Calculated properties

CrMn2C in Cmcm | MACE-MPA-0 (machine-learned potential) | softest optical mode frequency at q = 0 (negative if unstable): 107.9 1/cm
Ti4W in P2_1/m | EAM (force field) | softest optical mode frequency at q = 0 (negative if unstable): 74.09 1/cm
Ag3Zn4Al4 in P-1 | PET-OMAD-S (machine-learned potential) | softest optical mode frequency at q = 0 (negative if unstable): 74.80 1/cm
Co2PtNi2 in R-3m | PET-OMat-S (machine-learned potential) | softest optical mode frequency at q = 0 (negative if unstable): 69.25 1/cm